Hf₂H₄SeS₃ (Cm, no. 8)
functional: r2SCAN+D3(BJ)
V/N: 19.6 Å³ per atom